First-principles data

α-cristobalite SiO2(101) with a single-silanol density of 4.9 nm⁻², band of the Si-O stretch of OH bonded to Si (mixed with the bend of OH bonded to Si; motion of the slab's own bonds; 5 modes per cell) at the reacting site before the step O-SiMe3* + MoO2Cl2 → O-MoO2Cl* + SiMe3Cl (earlier: SiMe3(NMe2) binds at O-H and loses NMe2 as HNMe2), 1.6 nm² cell / rev-vdW-DF2 / d_avg of the bonds involved in the stretching mode 1.644 Å